First-principles data

LDA run on AlNaCs2BrF5 in I4mm (remark: doubtful: the cell and its end members may not have kept one structure) finished: energy of mixing from Cs2NaAlF6 and Cs2NaAlBr6 in the Fm-3m structure = 102.5 meV/atom